Simulation summary

ordered Mg<sub>0.8</sub>Cd<sub>0.2</sub>Se in #160 / PET-MAD-S 1.6 (machine-learned potential) / bulk modulus B<sub>0</sub>: 48 GPa
ScMn<sub>2</sub>Si<sub>2</sub> in #139 / GGA-PBEsol / bulk modulus B<sub>0</sub>: 153 GPa
ordered Cd<sub>0.6</sub>Hg<sub>0.4</sub>S<sub>0.2</sub>Te<sub>0.8</sub> in #44 / PET-OMAD-S (machine-learned potential) / bulk modulus B<sub>0</sub>: 43 GPa
ordered Ba<sub>2</sub>GeSe<sub>0.5</sub>S<sub>3.5</sub> in #1 / PET-OMat-S (machine-learned potential) / bulk modulus B<sub>0</sub>: 25 GPa
RuSbS in #14 / GGA-PBEsol / bulk modulus B<sub>0</sub>: 151 GPa
LiSr<sub>2</sub>CuO<sub>4</sub> in #123 / HSE03+SOC / bulk modulus B<sub>0</sub>: 100 GPa
CaGa<sub>2</sub>Si<sub>2</sub> in #164 / PET-OMat-S (machine-learned potential) / bulk modulus B<sub>0</sub>: 52 GPa
Ti3Mo2Ni in P4/mmm / GGA-PBEsol / bulk modulus B<sub>0</sub>: 180 GPa
CsSnGaCl6 in P312 / GGA-PBEsol / bulk modulus B<sub>0</sub>: 15 GPa
Sc<sub>3</sub>Au<sub>2</sub>Zn in #123 / MACE-MPA-0 (machine-learned potential) / bulk modulus B<sub>0</sub>: 77 GPa
ordered MgBe<sub>2</sub>S<sub>1.5</sub>Se<sub>1.5</sub> in #156 / GGA-PBEsol / bulk modulus B<sub>0</sub>: 71 GPa
Zr<sub>2</sub>Ir<sub>3</sub>Cd<sub>2</sub> in #166 / PET-OMat-S (machine-learned potential) / bulk modulus B<sub>0</sub>: 130 GPa